Q: What does PBEsol give for the (10-10) surface of hcp Co (P63/mmc) (6.4 Å film)?
A: The net moment is 1.69 μB per atom.

Task: estimate the r²SCAN result for a monoclinic Cu₂GeS₃(010) slab (11.2 Å thick).
Answer: surface energy 0.48 J/m²

Q: What does PBEsol give for InBiAsSb (R3m, #160)?
A: The volume is 26.9 Å³ per atom.

Q: What does r2SCAN+rVV10 give for a freestanding sheet of hafnium tantalum selenide HfTaSe₄ (P2/m, #10) (3 ML)?
A: The work function is 4.92 eV.

Task: estimate the HSE06@PBE result for Al₂Ga₂P₃As (Pmm2, #25).
Answer: computed widest gap near the Fermi level 2.050 eV and computed gap between filled and empty levels 2.050 eV

Task: estimate the LDA result for neutral H at an interstitial site in alpha-PbO₂ (Pbcn, #60) (supercell size: 24 atoms, chemical potential limit: Pb-rich) (remark: doubtful: it includes the strain energy of another functional's geometry).
Answer: defect formation energy -1.95 eV

Task: estimate the PET-MAD-S 1.6 (machine-learned potential) result for the (110) surface of B2 NiAl (Pm-3m) (16.4 Å film).
Answer: surface energy 1.63 J/m²

Task: estimate the r²SCAN result for a Sn substitutional on Bi in lutetium bismuth aluminum oxide LuBiAl₂O₆ (R3, #146) (1 of 4 replaced).
Answer: lattice constant a 5.280 Å, lattice constant c 13.01 Å, mean distance from the doped site to its 6 nearest neighbours 2.281 Å and change in volume per atom -0.321 %